DFT results

rev-vdW-DF2 predicts that MoOBr4 adsorbed on Mo(321) (remark: some starts fell apart, so it may be short-lived) has a shortest bond from adsorbate Mo to surface Mo of 2.57 Å, a shortest bond from adsorbate Br to surface Mo of 2.61 Å, a shortest bond from adsorbate O to surface Mo of 2.00 Å, a longest Mo-Br bond length within the adsorbate of 2.93 Å and a Mo-O bond length within the adsorbate of 2.02 Å.